DFT results

formula & system & functional & remark & result \\
\hline
single gas-phase pair of neutral Mo and Xe atoms & most stable electronic state found within the spin-unrestricted approach & scalar-relativistic r2SCAN & - & N$_α$ − N$_β$ at R = 1.4 Å 2; N$_α$ − N$_β$ at R = 1.5 Å 4; N$_α$ − N$_β$ at R = 1.6 Å 4; N$_α$ − N$_β$ at R = 1.8 Å 4; N$_α$ − N$_β$ at R = 2 Å 4; N$_α$ − N$_β$ at R = 2.2 Å 6 \\
bare Ir(111) & MoOCl4 adsorbed, 1.02 nm² cell & optB88-vdW//r2SCAN+rVV10 & not checked against measurements; a lower, reacted state exists; the adsorbed molecule has a nearly broken bond & non-dissociative adsorption energy (negative if bound) -2.71 eV \\
dissociative electron attachment to gas-phase SiH$_2$(NCO) yielding H⁻ and SiH(NCO) & - & r2SCAN-D4//ωB97X-D3(BJ) & not checked against measurements & minimum energy thermochemically required for the reaction at 0 K 2.08 eV \\
clean AlN(10-10) surface & reaction Zn (adatom) + Al (top layer) → Zn (top layer) + Al (adatom) (an adatom's exchange into the top layer), cell cross-section 1.23 nm² parallel to the surface & HSE06-D3(BJ)//r2SCAN+rVV10 & not checked against measurements & reaction energy (negative = exothermic) 1.58 eV \\
reaction MoCpCl2* → MoCl2* + (Cp)* on Mo(110) & - & rev-vdW-DF2 & this method puts whole depositions too far uphill & energy of reaction with all species adsorbed separately -0.51 eV \\
bare Ru(0001) & reaction Pt(MeCp)Me3 → C9H15Pt* + H* (dissociative adsorption), 1.01 nm² cell & RPBE//r2SCAN+rVV10 & r2SCAN+rVV10 missed its lab check on barriers & transition-state energy relative to the adsorbed state 0.26 eV; relative energy of the transition state (zero = separated reactants) 0.88 eV; activation energy for the back reaction 0.69 eV; overall reaction barrier, maximum energy rise from any state to a subsequent state 0.88 eV \\
AlH$_2$/Rh(111) & - & rev-vdW-DF2 & a bond is so stretched that an adsorbate may be little more than its pieces & shortest adsorbate-to-substrate Al–Rh bond distance 2.45 Å; shortest adsorbate-to-substrate H–Rh bond distance 1.61 Å; internal Al-H bond length of the adsorbate 1.59 Å \\
diffusion of the interstitial C along the Σ5 (210)[001] symmetric tilt grain boundary in CsCl-type NiAl & - & RPBE & not checked against measurements & [001] migration barrier 0.95 eV; [1-20] migration barrier 0.95 eV; excess migration barrier over bulk for the easiest direction 0.54 eV; migration barrier in the easiest direction minus the bulk's, plus the segregation energy -1.03 eV \\
amorphous SiO2 with 4.1 OH per nm² & bis(ethylcyclopentadienyl)ruthenium adsorbed on a full inhibitor layer of benzotriazole (bound by benzotriazole + OH* → C6H4N3* + H2O; 2.1 per nm²), 1.45 nm² cell, gas at 10 Pa & transition-state theory on optB88-vdW//r2SCAN+rVV10 & not checked against measurements; one patch of a glass that a learned potential made; the slab has a lower form; with estimated vibrations & log10 of the equilibrium fractional coverage of the molecular (non-dissociated) precursor state at 250 °C, ignoring its reactions -2.3 \\
HF-aided reaction of liquid water with SiH$_2$(SiH$_3$)-Br (a cluster model of silicon after a halogen etch) that breaks the Si-Br bond & with 3 extra explicit water molecules and 1 M etchant, via a direct route with no adduct, other than the lowest route identified & LC-ωPBE-D3(BJ)/SMD//B3LYP-D4 & this method missed its lab check; rough, as a constrained structure stands in for a saddle & Gibbs free energy barrier at 25 °C (largest rise from the reactants or any preceding minimum) 38.0 kJ/mol \\
reaction Mo((CH3)3CN)(N(CH3)2)* → Mo(N(CH3)2)* + (CH3)3CN* on Si-terminated Mo3Si(110) & - & rev-vdW-DF2 & this method missed its lab check; the barrier may be too low, as DFT didn't follow the whole path & E$_a$ from the adsorbed reactant 1.06 eV \\
coherent epitaxial Ni layer on the clean TiN(111) surface with Ti as the outermost substrate layer & - & RPBE & the same calculation in r2SCAN+rVV10 missed its lab check on wetting; the slab's magnetism may be an artefact & energy cost per film atom of growing monolayer 1 from strain-free bulk metal (negative when wetting is favoured) -0.33 eV; ΔE$_f$ (ML 2) per atom vs. unstrained bulk metal 0.71 eV; ΔE$_f$ (ML 3) per atom vs. unstrained bulk metal 0.36 eV; change in surface energy on adding the first monolayer, relative to the bulk metal -0.68 J/m^2; energy released per atom on forming the first monolayer from free gas-phase atoms (positive if exothermic) 4.46 eV \\
amorphous 2:2:1 indium-gallium-zinc oxide & In atom (bonded to 6 O; to 5 O without the defect; 2.63 Å from the defect) at interstitial H (charge +1; as a hydroxyl; nearest metals Ga at 2.4 Å, In at 2.6 Å, In at 2.7 Å, In at 3.0 Å and Ga at 3.3 Å) & HSE06 on r2SCAN geometries & such values missed their lab check, which had only other elements; a learned potential made the glass; includes a lasting rearrangement of the glass & ¹¹⁵In NMR quadrupolar coupling parameter C_Q 259 MHz \\
amorphous InGaZnO4 of low density (4.75 g/cm³) & O atom (bonded to 2 Ga and 1 Zn; 2.82 Å from the defect) (the higher in coupling of 2 such) at an O vacancy (charge 0; the missing O was bonded to 1 In, 1 Ga and 1 Zn; nearest metals Ga at 1.5 Å, In at 1.9 Å, Zn at 2.2 Å, Ga at 3.3 Å and Ga at 3.4 Å) & LAK on r2SCAN geometries & such values missed their lab check; a learned potential made the glass & ¹⁷O quadrupolar coupling constant C_Q 4.84 MHz \\
3C-CSi & nickel-on-silicon substitution ($\mathrm{Ni_{Si}}$), lowest-energy structure taken separately for each charge & DFT (r2SCAN) & not checked against measurements & defect relaxation volume for q = 0 1.5 Å3; dE_f/dε for biaxial strain in the (001) plane, tension positive, q = 0 -29 meV/%; strain derivative of the defect formation energy for uniaxial stress along [110] (tensile strain positive), charge state 0, minimum over defect orientations -15 meV/%; highest slope of formation energy vs. tensile strain among defect orientations, uniaxial stress along [110], charge 0 -15 meV/% \\
Si-terminated C54 TiSi2(010) under a thin melt-quenched Al2O3 layer & layer of 49 atoms per nm², mean of 2 samples, cut with its top layer 0.72 Å above the next (Ti) layer, 163 Å² surface cell, with a the shortest axis and c the longest & r2SCAN + Boltzmann transport & this method missed its lab check on pure metals; a learned potential made the layer; the bare face reconstructs in this cell & surface diffuseness 1 − p (0 = fully specular) 0.823; resistivity size-effect coefficient per surface, Δρ × t, thick-film limit, average over current directions 15.94 μΩ cm nm; Δρ·d per surface, thick-film limit, I ∥ [100] 15.63 μΩ cm nm; Δρ·d per surface, thick-film limit, I ∥ [001] 16.24 μΩ cm nm \\
gas-phase reaction ZrCl3(NHMe) → ZrHCl3 + HN=CH2 & - & transition-state theory on CCSD(T)//PBE0-D3(BJ) & not checked against measurements; the saddle lies below the separated products & log10 of the high-pressure-limit rate constant in s⁻¹ at 200 °C -8.1; log10 of the high-pressure-limit rate constant in s⁻¹ at 300 °C -4.0; log10 of the high-pressure-limit rate constant in s⁻¹ at 400 °C -1.4 \\
isolated slab with 6 metal-atom layers built from bulk ferroelectric Pca21 Hf$_{0.5}$Zr$_{0.5}$O$_2$ in the (001) orientation & polar axis c, Hf and Zr in alternate planes, 1×2 cell, with 2 × (OH⁻ added on the positive face and H⁺ added on the negative face), doped with 1 Ge for Hf per 53 Å² cell, dopants in the outermost cation layer at the polarization's negative face & r2SCAN+rVV10 & not checked against measurements; includes a lasting rearrangement of the host & reaction energy for Ge doping that consumes rutile GeO$_2$ and yields monoclinic HfO$_2$ -0.434 eV per Ge \\
Ge(100)-(2×1):H with one H per dimer atom & etch step (*Ge)2(*GeH)GeH + H2O(g) + H2O(g) → (*Ge)2GeH(OH) + *GeH2 + H2O(g) (H2O breaking the Ge-Ge dimer bond, with a second H2O as the proton's relay), computational cell spanning 1.28 nm² in the surface plane & RPBE//r2SCAN+rVV10 & r2SCAN+rVV10 missed its lab check on barriers & intrinsic activation barrier (referenced to the adsorbed reactants) 1.11 eV; transition state energy E$_{TS}$ referenced to the free reactants 1.12 eV; reverse barrier from the adsorbed products 0.69 eV; overall barrier height (greatest energy of any state above any preceding one, desorption steps included) 1.20 eV \\
gaseous Si(SiH3)Cl & name: chloro(silyl)silicon & r2SCAN-D4//ωB97X-D3(BJ) & - & adiabatic ionisation potential (AIP) 7.96 eV \\
fluorinated monoclinic ZrO2(-111), with 18.0 F per nm² & etch step *ZrF4 + HCl(g) → *ZrF4-Cl + H (on 1 O) (HCl splitting its H-Cl bond), at a site with one Zr that starts bonded to O at 1.97, O at 1.99, O at 2.24, F at 2.02, F at 2.07, F at 2.16 and F at 2.36 Å, 1.33 nm² cell & r2SCAN+rVV10 & the saddle may be that of another motion; the surface is metastable, as it has a lower form & Zr-Cl distance at the transition state (a bond that the reaction forms) 2.46 Å; chlorine–hydrogen separation in the transition state for the bond that breaks 2.45 Å \\
amorphous 10:1:1 indium-gallium-zinc oxide & In atom (bonded to 6 O; to 5 O without the defect; 3.97 Å from the defect) at interstitial H (charge -1; as a hydroxyl; nearest metals In at 2.4 Å, In at 2.5 Å, In at 2.6 Å, In at 2.7 Å and In at 2.9 Å) & HSE06 on r2SCAN geometries & such values missed their lab check, which had only other elements; a learned potential made the glass; the structure isn't a minimum in HSE06; it may ionize in a larger cell; metals trap two of the electrons, and in HSE06 such forms are almost never as stable as charge +1; includes a lasting rearrangement of the glass & ¹¹⁵In NMR quadrupolar coupling parameter C_Q 132 MHz \\
free-standing (100) slab of tetragonal (P42/nmc) HfO$_2$ with 8 cation layers & clean surfaces, biaxial strain ε = -3%, indices of the 3.6 × 3.6 × 5.2 Å bulk cell & HSE06 on r2SCAN+rVV10 geometries & not checked against measurements; the film left that phase as it relaxed, and what it became depends on the search & slab excess energy over the equally strained bulk, divided by the combined area of both faces 0.991 J/m^2; energy relative to the unstrained bulk monoclinic (P21/c) phase 493.2 meV per cation; absolute difference in E$_{vac}$ between the top and bottom surfaces 0.00 eV \\
gaseous AlH(CF3) & name: hydrido(trifluoromethyl)aluminium & ωB97X-D3(BJ) & - & zero-point energy 0.515 eV; lowest harmonic frequency 84 cm-1; harmonic wavenumber of the highest-frequency mode 1890 cm-1 \\
hydroxyl-terminated wurtzite ZnO(0001) with bridging OH at a surface density of 5.6 nm⁻² & surface Zn atom (bonded to 3 O, and to S of the adsorbate; 1.3 Å below the adsorbate-free surface's top heavy atom; one of 2 alike) beside the adsorbed product of the step OH* + EtSH → SEt* + H2O, θ = 0.92 nm⁻² & HSE06 ΔSCF on r2SCAN+rVV10 geometries & its lab check passed, but had no case like this; the slab has an unscreened polarization field; the slab's own field lowers the top's lines by roughly 0.2 eV against the substrate's; its calibration, in a metal, may not carry over; the product may have lower forms & Zn 2p3/2 core-electron binding energy (CEBE) from the adsorbate-free substrate's vacuum level on a scale anchored to one measured line 1024.47 eV \\
molecular N$_2$ trapped interstitially in an amorphous In/Ga/Zn oxide, In:Ga:Zn = 5:1:6 & at a site beside a void where it rests at charge 0 as an N2 molecule, with N bonded to Zn at 2.42 Å, and N bonded to Zn at 2.36 Å, Fermi level at the conduction band minimum, against N2 gas & DFT (r2SCAN) & a learned potential made the glass; not checked against measurements; without dispersion; one site in one model; includes a lasting rearrangement of the glass & formation energy in charge state 0 1.44 eV \\
F on O's site in amorphous In-Zn oxide (In:Zn = 2:1) & charge +1, as a fluoride ion, with F bonded to In at 2.16 Å, In at 2.27 Å, In at 2.40 Å & DFT (r2SCAN) & a learned potential made the glass & highest harmonic vibrational frequency of the defect atoms (host fixed) 367 cm-1; atoms-in-molecules (AIM) charge on that fluorine atom -0.80 e \\
w-Al$_{0.75}$Sc$_{0.25}$N:Ga with Ga at 50% of cation sites & no applied stress, one SQS realization with cell contents Ga$_{24}$Sc$_{12}$Al$_{12}$N$_{48}$ & DFT-PBEsol & the same calculation in HSE06 missed its lab check & calculated VBM–CBM gap (counting any defect levels) 2.80 eV \\
single gas-phase pair of neutral Kr and Xe atoms & energetically lowest electronic state obtained & scalar-relativistic r2SCAN & - & E$_{HOMO}$ at R = 3.5 Å -8.29 eV; E$_{HOMO}$ at R = 3.75 Å -8.44 eV \\
gallium zinc oxide (amorphous, 2 Ga per 1 Zn) & O atom (bonded to 3 Ga; 3.15 Å from the defect) at an O vacancy (charge +2; the missing O was bonded to 3 Ga; nearest metals Ga at 2.2 Å, Ga at 2.2 Å, Ga at 2.8 Å, Ga at 3.3 Å and Zn at 3.4 Å) & LAK on r2SCAN geometries & such values missed their lab check; a learned potential made the glass; includes a lasting rearrangement of the glass; the sign means little, as η is near 1 & ¹⁷O quadrupolar coupling constant C_Q 4.27 MHz \\
AlClI$_3$* → AlI$_3$* + Cl* on Al/Co-terminated CoAl(110) & - & harmonic transition-state theory on rev-vdW-DF2 & this method missed its lab check on barriers; an adsorbate has partly split; a lower path, on which other bonds change too, may exist; the saddle is mainly another motion than the bond's breaking & log10 of the site-normalized backward rate constant in s⁻¹ at unit coverages, 300 °C -1.8 \\
bare CoSi2(111), ending in a Si-Co-Si trilayer & surface Co atom (bonded to 7 Si, and to 2 C of the adsorbate; 0.4 Å below the adsorbate-free surface's top heavy atom; one of 3 alike) beside intact adsorbed benzene, coverage 0.91 per nm² & RPBE ΔSCF on r2SCAN+rVV10 geometries & its lab check passed, but had no case like this & ΔBE(Co 2p3/2) vs. the substrate peak 0.08 eV \\